r2SCAN ΔSCF run on monoclinic hafnium oxide, complex formed by F at the O position and Sr at the Hf position, charge -1, on the O site with 3 Hf at 2.04 to 2.14 Å, atom: F with 2 Hf at 2.07 to 2.20 Å, 1 Sr at 2.30 Å and 3 O at 2.43 to 2.67 Å, part of the defect (remark: such values missed their lab check, which had only other elements) finished: core-level F 1s binding-energy shift (relative to F on O's site at charge +1) = -0.74 eV, initial-state part of the F 1s shift (relative to F on O's site at charge +1) = -0.84 eV, final-state (screening) part of the F 1s shift (relative to F on O's site at charge +1) = 0.10 eV